Simulation summary

Calculations on Pb2TiSnO6 (P4/mmm) with PBE yield an elastic stiffness c33 of 262.4 GPa, an elastic stiffness c44 of 80.99 GPa, a ν (Hill average) of 0.271, a longitudinal wave velocity of the polycrystalline aggregate of 5.560 km/s, a transverse acoustic velocity v_T in polycrystalline form of 3.117 km/s and an elastic-constant Debye temperature T_D of 433.9 K.
Calculations on CoCuAl (I4mm) with PBEsol yield an elastic stiffness c33 of 205.9 GPa, an elastic stiffness c44 of 131.6 GPa, an isotropically averaged Drude plasma energy of 4.464 eV, an ω_p (basal plane) of 4.282 eV, an unscreened plasma frequency along c of 4.808 eV and an orientationally averaged ρλ figure of merit of 11.86 10⁻¹⁶ Ω m².
With r2SCAN, we obtain for stannite Cu2ZnSnS4 an elastic stiffness c33 of 103.4 GPa and an elastic stiffness c44 of 43.99 GPa.
With LDA, we obtain for ordered GaP0.5As0.25Sb0.25 (P-42m) an elastic stiffness c33 of 120.1 GPa, an elastic stiffness c44 of 57.32 GPa, a ν (Hill average) of 0.244, a Vickers hardness (empirical model) of 6.989 GPa, a longitudinal wave velocity of the polycrystalline aggregate of 5.219 km/s and a transverse acoustic velocity v_T in polycrystalline form of 3.035 km/s.
Calculations on ordered Sc0.5Ga0.5N (R-3m) with PBE yield an elastic stiffness c33 of 406.4 GPa and an elastic stiffness c44 of 74.38 GPa.
Calculations on hexagonal La2O3 with PBEsol yield an elastic stiffness c33 of 133.2 GPa and an elastic stiffness c44 of 64.20 GPa.
With PBE, we obtain for Li2CdSnPb2 (R3m) an elastic stiffness c33 of 53.42 GPa, an elastic stiffness c44 of 6.79 GPa, a ν (Hill average) of 0.389, a longitudinal wave velocity of the polycrystalline aggregate of 2.414 km/s, a transverse acoustic velocity v_T in polycrystalline form of 1.029 km/s and an elastic-constant Debye temperature T_D of 117.6 K.
Calculations on Bi2O2S (I4/mmm) with PBEsol yield an elastic stiffness c33 of 148.9 GPa, an elastic stiffness c44 of 4.01 GPa and a ν (Hill average) of 0.389.